DFT results

DFT (PBE) run on Ni3Au2Cd3 (Pmmm) finished: longest Ni bond length in the first coordination shell = 2.944 angstrom
DFT (PBE) run on Ni₄Hg₃Sn₃ (P2/m), -0.75% biaxial strain in the (001) plane finished: longest Ni bond length in the first coordination shell = 3.005 angstrom, strain component in the direction normal to (001) = 0.916 %
DFT (PBE) run on orthorhombic NiGe (Pnma), +2% biaxial strain in the (001) plane finished: longest Ni bond length in the first coordination shell = 2.842 angstrom, strain component in the direction normal to (001) = -2.082 %
DFT (PBE) run on Co₃NiSi₈ (Pmmm), +3% uniaxial strain along [100] finished: longest Ni bond length in the first coordination shell = 2.355 angstrom, average Poisson strain = -0.840 %
DFT (PBE) run on RuCo₂NiSi₈ (C2/m), at 3 GPa finished: longest Ni bond length in the first coordination shell = 2.369 angstrom, relative change in volume ΔV/V0 = -1.687 %
DFT (PBE) run on CoNi4Si10 (Immm) finished: longest Ni bond length in the first coordination shell = 2.368 angstrom
DFT (PBEsol) run on Na₂NiO₂ (Immm), +2% uniaxial strain along [100] finished: longest Ni bond length in the first coordination shell = 1.886 angstrom, average Poisson strain = -0.355 %
DFT (r2SCAN) run on PtNi₃GeSi₃ (Pm), +2% uniaxial strain along [100] finished: longest Ni bond length in the first coordination shell = 2.854 angstrom, average Poisson strain = -0.625 %
DFT (PBEsol) run on MnFeCo₂Ni₄ (Pmm2), +0.75% biaxial strain in the (001) plane finished: longest Ni bond length in the first coordination shell = 2.486 angstrom, strain component in the direction normal to (001) = -0.833 %
DFT (PBE) run on FeNiB₂ (Pmn2₁) finished: longest Ni bond length in the first coordination shell = 2.196 angstrom
DFT (LDA) run on ordered NiSi₀.₂₅Ge₀.₇₅ (Pmn2₁) finished: longest Ni bond length in the first coordination shell = 2.802 angstrom
DFT (LDA) run on Ti3NiSi4 (Pm), +0.5% uniaxial strain along [010] finished: longest Ni bond length in the first coordination shell = 2.838 angstrom, average Poisson strain = -0.265 %